First-principles data

When one NH3 molecule in amorphous GeS2 (at one cell's bottleneck, in a ring of 11 Ge and 11 S atoms, centred 2.4 Å from the nearest atom of the undisturbed glass, closest contact H to S 2.24 Å) is calculated with PBE0-D3(BJ) on r2SCAN+rVV10 geometries (remark: not checked against measurements; a learned potential made the glass; the barrier is only a lower bound for its path; a lower path may be missing), the permeation barrier (highest point on the lowest-barrier path through the glass, relative to the free gas) is 0.42 eV and the Ea for diffusion (highest transition state on the easiest route through the glass vs. the most stable site) is 2.46 eV.

When one S atom on free-standing graphene with a six-atom hole (one ring) whose 6 rim atoms each carry one H is calculated with r2SCAN+rVV10 (remark: a trap on the path costs more to leave), the zero-point-energy correction to the through-sheet barrier measured from the adsorption minimum is -0.01 eV.

When gaseous WO2(OH) (name: hydroxodioxotungsten) is calculated with binary-encounter-Bethe (BEB) theory on G0W0 levels//ωB97X-D3(BJ) (remark: not checked against measurements), the ⟨σ_ion v⟩ for Maxwellian electrons at kT_e = 2 eV is 1.6e-16 m³/s, the ⟨σ_ion v⟩ for Maxwellian electrons at kT_e = 3 eV is 1.5e-15 m³/s, the ⟨σ_ion v⟩ for Maxwellian electrons at kT_e = 5 eV is 1.1e-14 m³/s and the ⟨σ_ion v⟩ for Maxwellian electrons at kT_e = 10 eV is 6e-14 m³/s.

We ran LAK ΔSCF on r2SCAN geometries on the nearest metal to an H on metal at an O vacancy holding two H (charge +2) in a-InZnO (In:Zn = 2:1) (remark: not checked against measurements; a learned potential made the glass; without the cell's charged background, about 0.2 eV higher per unit of positive charge; some sites include a lasting rearrangement of the glass) and found that its mean In 3d core-level binding-energy shift over 6 In sites (relative to the In mean in the defect-free film) is -0.04 eV, its minimum In 3d core-level binding-energy shift over 6 In sites (relative to the In mean in the defect-free film) is -0.36 eV and its In 3d BE shift vs. the defect-free film's In mean (highest of 6 sites occupied by In) is 0.30 eV.

When the wet-etch step in which HF in water breaks the Ge-O bond of Ge(OH)F₂-OSiH₃ (cluster model of the oxide formed on SiGe) (1 M etchant, 3 more waters treated explicitly, associative channel) is calculated with ωB97M-V/C-PCM//B3LYP-D4 (remark: this method missed its lab check; another path, with a much lower barrier, may be taken instead), the Gibbs free energy barrier at 25 °C (largest rise from the reactants or any preceding minimum) is 38.7 kJ mol⁻¹ and the log10 of the Eyring rate constant per bond (s⁻¹) at 25 °C and 1 M etchant is 6.0.

We ran r2SCAN with semicore states on a Zn atom (bonded to 5 O at 1.98 to 2.36 Å) in a-InZnO (In:Zn = 5:1) (pristine, quenched model 6) (remark: such values missed their lab check; a learned potential made the glass) and found that its nuclear quadrupole coupling constant C_Q of ⁶⁷Zn is -25.0 MHz.

When the reaction Si3H8* → SiH3SiH2* + SiH3* on Si-terminated NiSi2(111) precovered with 8.7 Cl per nm² (1.15 nm² cell) is calculated with optB88-vdW//rev-vdW-DF2 (remark: not checked against measurements; the surface itself rearranges; the layer rearranges into a higher form than its reference, and a lower one may exist; an adsorbed state may be short-lived), the energy of reaction with all species adsorbed separately is 1.43 eV.

We ran HSE06 on an O vacancy near the interface of SiO2 on Ge(001) (0.5 Å into the amorphous SiO2 from interface 1, total charge 0, reaction: Si-Ge + H2 → Si-H + H-Ge) (remark: one path at one site in one model; an end point may not be fully relaxed; may include a change elsewhere in the stack; more than one step, with one saddle converged; not checked against measurements) and found that its apparent reaction barrier measured from the isolated neutral site and gaseous H₂ is 1.96 eV.

We ran harmonic transition-state theory on optB88-vdW//rev-vdW-DF2 on the elementary step Si₂H₆* → SiH₃SiH₂* + H* on Cl-covered Rh(211) with 5.6 preadsorbed Cl atoms per nm² (1.07 nm² surface supercell) (remark: the same calculation in rev-vdW-DF2 missed its lab check on clean surfaces' barriers; an adsorbed state may be short-lived; only a state on top of the layer, and a chemisorbed one may have been missed; it may split as it lands; the saddle has no imaginary mode on a rigid slab; the saddle is mainly another motion than the bond's breaking) and found that its log10(k1/s⁻¹), forward step, T = 200 °C is 10.9, its log10(k1/s⁻¹), forward step, T = 300 °C is 11.0 and its log10(k1/s⁻¹), forward step, T = 400 °C is 11.1.

We ran r2SCAN on Mg diffusion along the coincidence interface of Ir(111) with O-terminated α-quartz SiO2(0001) (matched at 13:4 surface cells, rotated by 13.9°, SiO2 strained by -0.4% and -0.4%) (remark: this method missed its lab check; an idealized interface) and found that its ΔE_sub of Mg relative to the most stable Mg state there is 0.00 eV and its substitutional magnesium–iridium vacancy pair energy relative to the most stable magnesium state there is 0.12 eV.

We ran rev-vdW-DF2 on the reaction RuF₅* → RuF₄* + F* on Al-terminated RuAl(100) precovered with 2.8 CH₃CH(CH₂)CH₃ per nm² (1.07 nm² surface supercell) (remark: this method missed its lab check on clean surfaces' barriers) and found that its transition-state energy relative to that on the clean surface, both referenced to the gas phase is 0.43 eV.

We ran r2SCAN on Cu on Zn's site at the S core of the 30° Shockley partial in ZnS [F-43m] (Burgers vector 1/6⟨112⟩, line along ⟨110⟩, glide plane (111), core structure: glide set, unreconstructed, one defect per 15.2 Å of line) (remark: this method missed its lab check in Si; includes the potential of a charged line, which depends on the cell) and found that its defect–dislocation binding energy for q = +1, positive for attraction is 1.52 eV and its defect–dislocation binding energy for q = -1, positive for attraction is -0.30 eV.

We ran harmonic transition-state theory on optB88-vdW//rev-vdW-DF2 on the dissociation of adsorbed SiCl₄ into adsorbed SiCl₃ and Cl on O-covered, Si-terminated tetragonal WSi₂(112) (12.1 O nm⁻²) (1.24 nm² surface supercell) (remark: the same calculation in rev-vdW-DF2 missed its lab check on clean surfaces' barriers; the surface itself rearranges; the barrier may be too high, as the path starts above the reactants' lowest state; the layer rearranges into a higher form than its reference, and a lower one may exist; may include a further rebuilding of the surface; the barrier may be too low, as DFT didn't follow the whole path; may be too fast, as any rise to the separated fragments isn't counted) and found that its log10(k1/s⁻¹), forward step, T = 200 °C is -7.9, its log10(k1/s⁻¹), forward step, T = 300 °C is -4.3 and its log10(k1/s⁻¹), forward step, T = 400 °C is -1.7.

We ran LAK on r2SCAN geometries on an O atom (bonded to 2 In and 2 Ga; 3.69 Å from the defect) at an O vacancy holding one H (charge -1; as H on metal; the missing O was bonded to 2 In and 2 Ga; nearest metals Ga at 1.9 Å, In at 2.1 Å, In at 2.2 Å, Ga at 2.3 Å and Ga at 3.6 Å) in a-InGaO (In:Ga = 1:1) (remark: such values missed their lab check; a learned potential made the glass; metals trap two of the electrons, and in HSE06 such forms are almost never as stable as charge +1) and found that its C_Q (e²qQ/h) of ¹⁷O is -2.42 MHz.

When O vacancy in the vicinity of the a-SiO₂/a-HfO₂ interface (model no. 2) (1.0 Å into the amorphous HfO2 from interface 1, total charge 0, reaction: the O vacancy + H2 → 2 H on its cations) is calculated with r2SCAN + harmonic transition-state theory (remark: one path at one site in one model; the H2 is bound to the site; only H's modes are counted; no tunnelling; not checked against measurements), the factor by which the reverse reaction is faster with hydrogen than with deuterium at 125 °C is 1.0 and the factor by which the reverse reaction is faster with hydrogen than with deuterium at 400 °C is 1.2.

When Caᵢ diffusion in B3 AlAs (path: the lowest for long-range travel, charge +2) is calculated with r2SCAN (remark: not checked against measurements), the migration energy ΔEm is 1.50 eV, the ΔVm (> 0 if the migration barrier rises under compression) is 7.1 Å^3, the ∂Em/∂ε_biax in the (001) plane, tensile strain positive is -35 meV/%, the lowest (signed) strain coefficient of the migration energy among orientations, under uniaxial tension along [110] is -65 meV/% and the upper limit over orientations of the slope of hopping barrier versus tensile strain, uniaxial loading along [110] is 31 meV/%.

When Arᵢ diffusion in tetragonal GeO₂ (path: the lowest for long-range travel along one line, charge 0) is calculated with HSE06 (remark: not checked against measurements), the ΔP_min, lowest principal value of the transition-state elastic dipole tensor less the orientational average of the ground-state one (P > 0 for expansion) is -6.7 eV, the intermediate principal component of the activation elastic dipole, saddle point minus orientation-averaged ground state (positive if it expands the crystal) is 2.3 eV and the max. principal value of the migration dipole tensor, transition state minus orientational average of the ground state (> 0 for expansion) is 10.8 eV.

We ran r2SCAN on interstitial Mg at the threading screw (c-type) dislocation in AlN [P6₃mc, hexagonal] (b = [0001], u = [0001], lowest-energy core of those found, linear defect density 1/(10.0 Å)) (remark: this method missed its lab check in Si; the core shifts or is rebuilt, so it depends on the defects' spacing) and found that its defect–dislocation binding energy at midgap EF, q = 0 at the core and q = +2 in the bulk, positive for attraction is 6.34 eV, its defect–dislocation binding energy for q = +2, positive for attraction is 4.37 eV, its defect–dislocation binding energy for q = +1, positive for attraction is 7.59 eV, its defect–dislocation binding energy for q = 0, positive for attraction is 9.70 eV and its defect–dislocation binding energy for q = -1, positive for attraction is 11.43 eV.

We ran ωB97X-D3(BJ) on gaseous GaMe2(iPr-amd)⁻ (doublet, anion of: (N,N'-diisopropylacetamidinato)dimethylgallium) (remark: the ion is at best metastable) and found that its Hirshfeld atomic charge of Ga is 0.45 e, its sum of Hirshfeld atomic charges within each CH3 ligand is -0.29 e, its Hirshfeld charge on the N,N'-di-iso-propylacetamidinate is -0.86 e, its integrated spin density on the Ga atom (Hirshfeld partitioning) is 0.03, its lowest spin population on any one methyl ligand from Hirshfeld analysis is 0.00 and its Hirshfeld spin pop. per CH3 ligand (max) is 0.01.

When Hf(CH3O)(MeCp)2(NH2) adsorbed on Hf/N-terminated HfN(100) is calculated with rev-vdW-DF2, the q_Bader(ads) is -0.77 e, the Δφ on adsorption at 1.54 nm² per adsorbate is -0.20 eV and the highest unscaled harmonic adsorbate frequency ω_max is 3419 1/cm.

When a Zn atom (bonded to 4 O; 3.09 Å from the defect) at an O vacancy holding one H (charge +1; as H on metal; the missing O was bonded to 1 Ga and 3 Zn; nearest metals Zn at 1.9 Å, Ga at 2.0 Å, Zn at 2.0 Å, Zn at 2.4 Å and Zn at 3.1 Å) in amorphous Ga-Zn oxide (Ga:Zn = 1:5) is calculated with LAK on r2SCAN geometries (remark: such values missed their lab check; a learned potential made the glass), the nuclear quadrupole coupling constant C_Q of ⁶⁷Zn is 19.5 MHz.

We ran ωB97M-V//ωB97X-D3(BJ) on the gas-phase dissociation NbCl4(SMe)⁺ → NbCl4 + SMe⁺ (rearranged) (remark: not checked against measurements) and found that its ΔE_diss(0 K) is 0.96 eV.

When the reaction O-WCl5* + H2O → O-WCl4(OH)* + HCl (co-reactant's ligand exchange; following O-H* + WCl6 → O-WCl5* + HCl; the grafted W is bonded to one O of the surface) on SiO₂(101) (α-cristobalite, 4.9 single silanols/nm²) (1.63 nm² surface cell) is calculated with r2SCAN+rVV10, the change in slab dipole per cell along the outward normal from before to after the step, once any volatile product has left is -0.18 e Å.

When Si₀.₅Ge₀.₅(100) with OH on each dimer's Si and H on its Ge, on alternate sides of the row, with adsorbed RuO₄ (not dissociated, surface concentration 0.82E14 cm-2) is calculated with HSE06-D3//r2SCAN+rVV10 (remark: not checked against measurements; one random arrangement of the alloy; at best metastable, as a reacted form is lower in r2SCAN+rVV10; a bond of the surface opens), the ΔE_ads (negative means binding) is -3.06 eV.

We ran rev-vdW-DF2 on the band of the skeletal bend at CH bonded to two C and Ru (mixed with the skeletal bend at Ru bonded to six C and N; skeletal bend at C bonded to O and Ru; the lower in wavenumber of 2 such; 2 modes per cell) at the reacting site after the step Ru(chd)(CO)3 → Ru(chd)(CO)2* + CO (chd = 1,3-cyclohexadiene) on NH₂/NH-terminated β-Si₃N₄(0001) (6.0 NH₂ nm⁻², 6.0 NH nm⁻²) (1.5 nm² supercell) (remark: such values missed their lab check in r2SCAN+rVV10; the product may have lower forms) and found that its intensity-weighted harmonic frequency ΣI_iω_i/ΣI_i is 527 1/cm.

We ran rev-vdW-DF2 with HSE06 band edges on N in an interstitial position in Zn₇MgSe₈ [F4̄3m, cubic] (ordered structure, atoms exchanged with the bulk elements) (remark: a lower state may be missing; not checked against measurements) and found that its defect formation enthalpy with the Fermi energy at midgap is 3.37 eV and its equilibrium charge state for a mid-gap Fermi level is 0.00 e.

When the complex formed by a substitutional Zn impurity at the Ga site and a substitutional Mg impurity at the Ga site in monoclinic Ga₂O₃ (charge -1, spin 1/2, on the Ga site with 4 O at a mean 1.84 Å and the Ga site with 6 O at a mean 2.00 Å, about C1 symmetry, nucleus: Ga with 4 O at 1.81 to 1.88 Å, 1.88 Å from the atom with the most spin) is calculated with PBEsol on HSE06 geometries, the nuclear quadrupole coupling constant (NQCC) of gallium-69 is 19.0 MHz and the site spin magnetisation (Voronoi-cell integration) is -0.004 electrons.

When the complex formed by a N self-interstitial and a substitutional In impurity at the Ga site in wurtzite GaN (total magnetic moment 1 μB for q = +2 and 2 μB for q = +1) is calculated with r2SCAN + one-dimensional multiphonon theory with HSE06 coupling (remark: the pair isn't bound at some charges; one charge would lose its carrier to a band; depends on where the coupling is taken; such values missed their lab check badly, and real capture can be far faster), the σp (direct multiphonon, 300 K, q = +1) is 1.9e-20 cm².

We ran r2SCAN+rVV10 on the band of the rock of CH3 bonded to Si and W (mixed with the rock of CH3 bonded to Si; the higher in wavenumber of 2 such; one mode per cell) at the reacting site after the step SiMe3(NMe2) → SiMe3* + NMe2* on pristine W(110) slab (1.1 nm² supercell) (remark: not checked against measurements; the product may have lower forms) and found that its infrared intensity per cell for polarization perpendicular to the surface is 23 km/mol.

We ran r2SCAN on an O atom (bonded to 2 In and 2 Zn; 3.50 Å from the defect) at an O vacancy holding one H (charge -1; as H on metal; the missing O was bonded to 3 In; nearest metals In at 2.1 Å, In at 2.6 Å, In at 2.6 Å, Ga at 2.6 Å and Ga at 3.1 Å) in amorphous In-Ga-Zn oxide (In:Ga:Zn = 2:1:3) (remark: not checked against measurements; a learned potential made the glass; the structure isn't a minimum in HSE06; it may ionize in a larger cell; metals trap two of the electrons, and in HSE06 such forms are almost never as stable as charge +1; without the cell's charged background, about 0.2 eV higher per unit of positive charge; with the core hole its sign may differ) and found that its O 1s binding energy shift without final-state effects, relative to the O average in the defect-free film is 0.04 eV and its defect-induced initial-state shift in the O 1s binding energy of the same atom is 0.02 eV.

When an N atom (bonded to 1 N at 1.26 Å and 2 Ga at 2.01 to 2.11 Å; 1.6 Å from the defect's centre; 4.6 Å into the GaN from the interface at the Ga face (0001) of GaN) at a Ga vacancy (charge +3; 6.1 Å into the GaN from the interface at the Ga face (0001) of GaN) in a stack of Al₂O₃ on (0001) GaN is calculated with r2SCAN ΔSCF on HSE06 geometries (remark: atoms' shifts narrowly missed their lab check; one small model of the interface; the glass has partly ordered; atoms move off their sites), the N 1s binding energy shift referenced to the average in the interior of defect-free GaN is 2.68 eV.

We ran harmonic transition-state theory on r2SCAN+rVV10//rev-vdW-DF2 on AlF* + H* → Al* + HF* on the Al-terminated NiAl(100) surface (remark: the same calculation in rev-vdW-DF2 missed its lab check on barriers; freeing the products takes more than this barrier; a much lower path may exist; probably too high; only an estimate, as no saddle converged; a reactant or product has no intact minimum) and found that its log₁₀(k1/s⁻¹), forward step, per site with θ = 1 for each adsorbed reactant, T = 200 °C is -8.2, its log₁₀(k1/s⁻¹), forward step, per site with θ = 1 for each adsorbed reactant, T = 300 °C is -4.5 and its log₁₀(k1/s⁻¹), forward step, per site with θ = 1 for each adsorbed reactant, T = 400 °C is -1.8.